crystal & case & method & remark & d(O_ads–Al_surf), shortest [Å] & height of the precursor's Mo relative to the undisturbed layer's topmost non-H atom [Å] & Bader net charge of the adsorbate [e] \\
\hline
a-Al$_{2}$O$_{3}$ (7.2 OH/nm²) & Mo(CO)6 adsorbed on a full inhibitor layer of acetic acid (bound by AcOH + OH* → C2H3O2* + H2O; 5.4 per nm²), less one molecule per cell,, A = 1.11 nm² per cell & r²SCAN+rVV10 & one patch of a glass that a learned potential made; the reference layer relaxed to a lower form; the slab has a lower form & 3.11 & 0.6 & -0.03 \\